Simulation summary

According to SCAN+rVV10, NbW8 (space group I4/mmm, no. 139) has a D(E) averaged from about 0.4 eV below to about 0.4 eV above EF of 0.397 states/eV per atom.

At the TASK level, ordered Hf0.5Zr2.5Ru2(110) (space group P4/mmm, no. 123) (9.1 Å film) shows a D(E) averaged from about 0.2 eV below to about 0.2 eV above EF of 0.606 states/eV per atom.

According to mBEEF, neutral Vac_Mo (next to 12 Fe and 4 Mo) in Mo3RuFe8 (space group P3m1, no. 156) (36-atom cell) (remark: doubtful) has a D(E) averaged from about 0.4 eV below to about 0.4 eV above EF of 1.009 states/eV per atom, an electron spin polarization in an energy window around EF of -23.22 %, a total spin moment ms of the cell of 57.65 Bohr magnetons and a max. atomic spin moment ms of 2.651 Bohr magnetons.

At the DFT-LDA level, IrCu3Al6(11-20) (space group P3m1, no. 156) (8.3 Å film) shows a work function of 4.6 eV.

At the r2SCAN meta-GGA level, CuAsO4 (space group I41md, no. 109) shows a V/N of 10 Å³ per atom.

According to DFT (PBEsol), Ta5Mo(010) (space group Cmmm, no. 65) (20.8 Å film) has a work function of 4.9 eV.

At the AM05 level, neutral Vac_O (site 3 of 4) in TiGe3O8 (space group P2/m, no. 10) (48-atom cell) shows a theoretical width of the largest electronic gap close to EF of 0.934 eV and a theoretical HOMO-LUMO energy gap ΔEHL of 0.934 eV.

At the r²SCAN+rVV10 level, TiNiCu4Al2 (space group Pmmm, no. 47) shows a D(E) averaged from about 0.4 eV below to about 0.4 eV above EF of 0.534 states/eV per atom.